DFT results

[DFT (r2SCAN)] B2Al4P5As [P3m1]: volume = 18.0 Å3/atom
[AM05] Cu2ZnCl4 [P-42m] (remark: without LO-TO splitting): top zone-centre optical mode = 279 cm-1
[DFT (LDA)] InBPAs [P3m1] (remark: without LO-TO splitting): top zone-centre optical mode = 702 cm-1
[hybrid DFT (HSE06)] RaMgAsH [P3m1]: theoretical smallest direct gap = 2.836 eV, directionally averaged hole effective mass (harmonic mean) = 0.783 m₀
[DFT (r2SCAN)] HfTiCN [I41md]: average DOS within approximately ±0.2 eV of the Fermi level = 0.289 states/eV per atom
[hybrid DFT (HSE06)] VMnGa [I4mm]: average DOS within approximately ±0.2 eV of the Fermi level = 0.563 states/eV per atom, mean magnitude of the group velocity on the Fermi surface = 4.143 10⁵ m/s
[GW (G0W0@r2SCAN)] K2CuIrH6 [P-3m1], +1% biaxial strain in the (0001) plane: theoretical band gap Eg = 3.30 eV
[MACE-MPA-0 (machine-learned potential)] TiNi2P2 [P-3m1]: K0 = 146 GPa
[AM05] HgMg3Te4 [Amm2], ε_[001] = -1%, uniaxial: theoretical band gap Eg = 0.91 eV
[DFT (r2SCAN)] MgSnF6 [Fm-3m]: volume = 15.2 Å3/atom
[hybrid DFT (HSE06)] NbNiCuAl [P-6m2]: volume = 13.8 Å3/atom
[DFT (r2SCAN)] TiPtCuIn [F-43m], in the unit cell of TiNiCuIn: average DOS within approximately ±0.2 eV of the Fermi level = 0.352 states/eV per atom, mean magnitude of the group velocity on the Fermi surface = 3.047 10⁵ m/s